DFT results

compound, case, theory, remark, result
bare Al(111) surface, "reaction Cl* + AlMe2* → AlMe2Cl (ligand's removal by a reducing agent's fragment; following AlMe2Cl → AlMe2* + Cl*; the grafted Al is bonded to two Al of the surface), 1.10 nm² surface cell", rev-vdW-DF2//r2SCAN+rVV10, not checked against measurements; no saddle was found, "Ea,overall incl. desorption (largest energy increase from any state to a later one) 0.90 eV"
elementary step Al(CH3CH(CH2)CH3)(Cp)* → Al(Cp)* + CH3CH(CH2)CH3* on the Al/Ir termination of IrAl(110), -, harmonic transition-state theory on rev-vdW-DF2, "this method missed its lab check on barriers; the barrier may be far too high, as the top wasn't joined to the reactant; no saddle, as the path falls straight to the products", "log10 of the reverse rate coefficient in s⁻¹ per surface site at 300 °C, for unit coverages of the reacting species 4.0"